Simulation summary

According to r²SCAN, an O atom (bonded to 2 In and 2 Zn; 3.37 Å from the defect) at interstitial H (charge +1; as a hydroxyl; nearest metals Zn at 2.4 Å, Zn at 2.5 Å, Zn at 2.5 Å, In at 2.7 Å and Ga at 2.9 Å) in amorphous InGaZnO4 (remark: not checked against measurements; a learned potential made the glass; without the cell's charged background, about 0.2 eV higher per unit of positive charge; with the core hole its sign may differ) has an initial-state O 1s core-level binding energy shift relative to the O average in the defect-free film of -0.06 eV and an initial-state oxygen 1s core-electron binding energy minus that of the same atom without the defect of 0.04 eV.